Computed values

With vdW-DF-cx, we obtain for SrCa2SSe2 in Immm an energy of mixing from Sr3SSe2 and Ca3SSe2 in the Immm structure of 13.17 meV/atom.